formula  symmetry  case  functional  remark  conduction-band effective mass [m0]
SnWO5  C2  +3% axial strain in the [010] direction  r2SCAN meta-GGA  -  1.37
C4H10  P2_1/c  at 1 GPa  GLLB-SC  doubtful  2.07
Al3SbO7  R3m  -  r2SCAN meta-GGA  -  0.53
C10H14O4Pt  P-1  at 4 GPa  rev-vdW-DF2  -  2.08
Cd2LuSbO6  C2/m  on the lattice of Ca2LuSbO6  DFT (PBEsol)  -  0.22
TeSeO4  Ima2  -4.5% (100) biaxial strain, out-of-plane dimension fixed  r2SCAN meta-GGA  -  0.45
C6H5I2N  P2_12_12_1  +2% equibiaxial strain in (010)  r2SCAN+D3(BJ)-ATM  -  1.75
Pb6SiO8  F-43m  -  DFT (PBEsol)  -  0.43